{"formula": "Sr2VGeO6", "sg": "Fm-3m", "case": "[001], [110] shear strain component = +2.25%", "xc": "BLYP", "magnetic moment [μ_B/atom]": 0.10}
{"formula": "SrCuCl4", "sg": "I4/mcm", "xc": "PBEsol", "magnetic moment [μ_B/atom]": 0.16}
{"formula": "YMnFeGe2", "sg": "I-4m2", "case": "+0.75% biaxial strain in the (001) plane", "xc": "PBEsol", "magnetic moment [μ_B/atom]": 0.57}
{"formula": "Sc2TiInO6", "sg": "R3", "case": "at a pressure of 6 GPa", "xc": "PBEsol", "magnetic moment [μ_B/atom]": 0.10}
{"formula": "MnFe2Ni2Ir7", "sg": "Cmm2", "xc": "r2SCAN", "magnetic moment [μ_B/atom]": 0.80}
{"formula": "Fe5Ga2Ge", "sg": "I4/mmm", "xc": "PBEsol", "magnetic moment [μ_B/atom]": 0.32}
{"formula": "antifluorite dipotassium hexabromoosmate", "case": "uniaxially strained by -2% along [111]", "xc": "HSE06", "magnetic moment [μ_B/atom]": 0.22}
{"formula": "BaLaFeSnO6", "sg": "Pc", "xc": "r2SCAN", "remark": "not the ground state", "magnetic moment [μ_B/atom]": 0.50}
{"formula": "HfTi2Cr2N5", "sg": "R3m", "case": "+1.6% biaxial strain in the (0001) plane", "xc": "PBEsol", "magnetic moment [μ_B/atom]": 0.49}
{"formula": "AgMnZnAsTe4", "sg": "I-4", "case": "at the lattice parameters of AgLiMnAsTe4", "xc": "AM05", "magnetic moment [μ_B/atom]": 0.63}
{"formula": "MnCoBi3", "sg": "Cmmm", "xc": "rev-vdW-DF2", "magnetic moment [μ_B/atom]": 0.78}
{"formula": "HfZrCoSi2", "sg": "I-4m2", "xc": "PBEsol", "magnetic moment [μ_B/atom]": 0.20}
{"formula": "Cr4Al11", "sg": "P-1", "xc": "TM", "magnetic moment [μ_B/atom]": 0.31}
{"formula": "NbW2Mo3Co7", "sg": "R3m", "case": "-3.6% (0001) biaxial strain", "xc": "PBEsol", "magnetic moment [μ_B/atom]": 0.00}
{"formula": "CoPd4Zn", "sg": "P4/mmm", "case": "at a pressure of 6 GPa", "xc": "PBEsol", "magnetic moment [μ_B/atom]": 0.45}
{"formula": "Cr2Ga2S5", "sg": "P63/mmc", "xc": "HSE06", "magnetic moment [μ_B/atom]": 0.89}
{"formula": "MoPt3", "sg": "Pm-3m", "xc": "LDA", "magnetic moment [μ_B/atom]": 0.00}
{"formula": "AlNiO3", "sg": "R3c", "case": "at the lattice parameters of TiNiO3", "xc": "LDA", "magnetic moment [μ_B/atom]": 0.19}
{"formula": "Fe3SnTe2", "sg": "P63/mmc", "xc": "HSE03", "magnetic moment [μ_B/atom]": 1.45}
{"formula": "MnPtS4", "sg": "C2/m", "xc": "BEEF-vdW", "magnetic moment [μ_B/atom]": 0.50}
{"formula": "Na2FeRuO6", "sg": "R-3", "xc": "TM", "magnetic moment [μ_B/atom]": 0.30}
{"formula": "Mg2MnBr6", "sg": "R-3", "xc": "HLE17", "magnetic moment [μ_B/atom]": 0.56}
{"formula": "BaSrFeSbO6", "sg": "F-43m", "xc": "LAK", "magnetic moment [μ_B/atom]": 0.50}
{"formula": "CrFe3Te4", "sg": "P-43m", "case": "-2% biaxial strain in the (001) plane", "xc": "PBEsol", "magnetic moment [μ_B/atom]": 0.89}
{"formula": "CrNiF6", "sg": "R-3", "case": "(0001) biaxial strain, ε∥ = -3%, ε⊥ = 0", "xc": "r2SCAN0", "magnetic moment [μ_B/atom]": 0.00}
{"formula": "MoCrSb4", "sg": "Cm", "case": "+1.2% (001) biaxial strain", "xc": "r2SCAN", "magnetic moment [μ_B/atom]": 0.00}
{"formula": "FeCuSi", "sg": "Cmcm", "xc": "HSE06", "magnetic moment [μ_B/atom]": 0.00}
{"formula": "Co3Pd2Ni3", "sg": "P3m1", "xc": "PBEsol", "magnetic moment [μ_B/atom]": 0.99}
{"formula": "UIr2Si2", "sg": "P4/nmm", "xc": "PBEsol+SOC", "remark": "not the ground state", "magnetic moment [μ_B/atom]": 0.15}
{"formula": "Pr2O2S", "sg": "P-3m1", "case": "+0.5% biaxial strain in the (11-20) plane", "xc": "r2SCAN", "magnetic moment [μ_B/atom]": 0.80}
{"formula": "Ag4Ni5", "sg": "I4/mmm", "xc": "PBEsol", "magnetic moment [μ_B/atom]": 0.26}
{"formula": "MnAu3", "sg": "I4/mmm", "xc": "HSE06", "remark": "not the ground state", "magnetic moment [μ_B/atom]": 1.16}